Calculated properties

compound; symmetry; system; theory; remark; result
alpha-quartz silica; -; nearest-neighbor C_Si–N_O pair, charge 0, spin 1/2, about C1 symmetry, nucleus: O with 2 Si at 1.61 Å, 2.74 Å from the atom with the most spin; HSE06 hybrid DFT; -; "¹⁷O principal hyperfine coupling constant (smallest in magnitude) 1.68 MHz; principal component of A(¹⁷O) with the second-largest magnitude 1.73 MHz; principal component of A(¹⁷O) with the largest absolute value -13.6 MHz; core-polarisation term of the isotropic ¹⁷O HFCC 3.97 MHz"
single arsenic atom substituted into the titanium lattice 4.5 Å beneath the (0001) face; -; -; BEEF-vdW on rescaled rev-vdW-DF2 geometries; "the same calculation in rev-vdW-DF2 missed its lab check on pure metals; magnetic, but relaxed without spin"; substitution energy E_sub with AsH3 gas minus 3/2 H2 as the As reservoir and solid Ti as the Ti reservoir -2.38 eV
platinum (Pt); No. 225; free-standing 0.63 nm diameter [100] nanowire, 8 atoms/cell; RPBE on rescaled PBEsol geometries; not checked against measurements; "excess energy with respect to bulk at 0 K 1.137 eV per atom; excess energy per unit nominal surface area at 0 K 1.82 J/m^2"
reaction Al(CH3CH(CH2)CH3)* + H* → Al* + CH3CH(CH3)CH3* on Al-terminated θ-CuAl2(001); -; -; r2SCAN+rVV10//rev-vdW-DF2; this method puts whole depositions too far uphill; ΔEr (each adsorbed species calculated separately) -0.44 eV
amorphous mixed oxide of indium, gallium and zinc in the atomic proportions 2:1:2; -; "O atom (bonded to 2 In and 2 Zn; 2.79 Å from the defect) at an O vacancy (charge +2; the missing O was bonded to 2 In and 2 Zn; nearest metals Zn at 1.8 Å, In at 2.3 Å, Zn at 2.9 Å, In at 2.9 Å and Zn at 3.2 Å)"; LAK on r2SCAN geometries; "such values missed their lab check; a learned potential made the glass"; nuclear quadrupole coupling constant C_Q of ¹⁷O -2.14 MHz
amorphous In-Zn oxide (In:Zn = 2:1); -; "H atom (of a hydroxyl; nearest O at 0.974 and 2.18 Å; its O has In at 2.22 Å (which has 6 O), In at 2.24 Å (6 O), In at 2.65 Å (6 O)) at interstitial H (charge -1; as a hydroxyl; nearest metals Zn at 2.6 Å, In at 2.7 Å, In at 2.8 Å, Zn at 2.9 Å and In at 3.1 Å)"; r2SCAN meta-GGA; "such values missed their lab check, which had only other elements; a learned potential made the glass; it may ionize in a larger cell; metals trap two of the electrons, and in HSE06 such forms are almost never as stable as charge +1"; "²H quadrupolar coupling constant (C_Q) 0.270 MHz; quadrupolar asymmetry 0.02"
*SiBr2Cl2 → *SiBr2Cl + *Cl on NbSi2(10-12) (Si-terminated); -; -; RPBE//rev-vdW-DF2; a lower path, on which other bonds change too, may exist; transition-state level on the energy profile, with the gas-phase reactant as zero 0.93 eV
SiH3Cl on Si-terminated TaSi2(10-12); -; -; rev-vdW-DF2; this method missed its lab check on binding energies; "harmonic ΔG_ads at 200 °C, 10 Pa 0.26 eV; harmonic ΔG_ads at 300 °C, 10 Pa 0.51 eV; harmonic ΔG_ads at 400 °C, 10 Pa 0.77 eV"